Simulation summary

Calculations on CrTiO4 (space group Cmmm) with r2SCANh yield a volume of 9.9 Å³ per atom.
With r2SCAN+U, we obtain for FeV(BO3)2 (space group R32) a density of 4.14 g/cm³ and an energy above competing phases of 0 meV/atom.
With HSE06, we obtain for VTc2O6 (space group P42/mnm) a mean altermagnetic splitting in HSE06 of 0.019 eV.
Calculations on MnCoAsF (space group #129) with r2SCAN+rVV10 yield a density of 6.58 g/cm³, an energy above competing phases of 188 meV/atom, a cohesive energy of 4.19 eV/atom and a states at Fermi level of 0.33 per eV per atom.
With r2SCAN, we obtain for ZrGe2N4 (space group #166) an energy of formation of -0.61 eV per atom.
With r2SCAN, we obtain for NbMoO2 (space group #31) (remark: the magnetic order is undecided) a net moment of 0.18 μB per atom.
With r2SCAN, we obtain for a (001)-oriented Li6SrLa4V8O24 surface (space group #3) (remark: may be polar) a surface energy of 0.97 J/m².
With r2SCAN, we obtain for TiFeAl (space group #164) a volume of 13.6 Å³ per atom.
With r2SCAN+rVV10, we obtain for SeO (space group C2) a net moment of 0.00 μB per atom.
Calculations on LaPtAu (space group #189) with r2SCAN yield a density of 12.98 g/cm³, an energy above competing phases of -3 meV/atom, a cohesive energy of 5.38 eV/atom and a states at Fermi level of 0.42 per eV per atom.
Calculations on VSb2O6 (space group #162) with r2SCAN+U yield a density of 6.06 g/cm³ and an energy above competing phases of 152 meV/atom.
Calculations on Na3SbTeSe3 (space group #160) with r2SCAN+rVV10 yield a density of 4.22 g/cm³, an energy above competing phases of 58 meV/atom and a cohesive energy of 2.91 eV/atom.
Calculations on Mn5Si3-type Cr5Si3 with r2SCAN+rVV10 yield a net moment of 0.33 μB per atom.
Calculations on FeRhGe (space group #189) with r2SCAN yield a shear modulus of 61 GPa and a Young's modulus of 165 GPa.
Calculations on ThZr5Ni2 (space group #11) with r2SCAN yield a shear modulus of 29 GPa and a Young's modulus of 78 GPa.
With r2SCAN, we obtain for CrFe3NiAl5 (space group P4mm) a volume of 12.4 Å³ per atom.
Calculations on Y2HfSi (space group Pnma) with r2SCAN yield a calculated band gap of 0.00 eV.
With r2SCAN, we obtain for Mn5P2Te2 (space group #164) a bulk modulus of 59 GPa.
With r2SCAN, we obtain for Cu4O (space group #67) a density of 7.38 g/cm³, an energy above competing phases of 47 meV/atom, a cohesive energy of 3.95 eV/atom and a states at Fermi level of 0.13 per eV per atom.
Calculations on VSe2 (space group #205) with r2SCAN+rVV10 yield a shear modulus of 55 GPa and a Young's modulus of 134 GPa.
With the relaxation of a second structure type (r2SCAN), we obtain for rock-salt MgSe a calculated change of the functional's gap to the zinc-blende form of 0.86 eV and a change of volume to the zinc-blende form of 28.3 %.
Calculations on half-Heusler ScPdBi (space group F-43m) with HSE06 yield a calculated band gap of 0.35 eV.
Calculations on MgCo2Sn (space group #225) (double counting: fixed, bands: pbesol, kelvin: 600) with PBEsol+DMFT at 600 K with a fixed double counting, paramagnetic yield a paramagnet's gap by DMFT of 0.0 eV, a mass enhancement by DMFT of 1.73, an electronic heat capacity coefficient γ by DMFT, per formula unit of 10.9 mJ/(mol K²), a paramagnet's largest lasting local moment along one axis by DMFT of 0.31 μB and a largest instantaneous local moment along one axis by DMFT of 1.37 μB.
Calculations on ZrTaV2Se6 (space group #1) with r2SCAN+rVV10 yield an energy of formation of -1.15 eV per atom.